First-principles data

## La2Zr3Zn2 (R3m)
PET-MAD-S 1.6 (machine-learned potential) results
C44: 10.29 GPa
Poisson's ratio (Hill): 0.356
aggregate compressional wave velocity VP: 3.452 km/s
S-wave velocity of the polycrystalline material: 1.632 km/s
Debye temperature ΘD from the average sound velocity: 188.3 K

## BiLiRuTi (F4̄3m)
optPBE-vdW results
C44: 44.88 GPa
Poisson's ratio (Hill): 0.356
aggregate compressional wave velocity VP: 4.302 km/s
S-wave velocity of the polycrystalline material: 2.034 km/s
Debye temperature ΘD from the average sound velocity: 267.1 K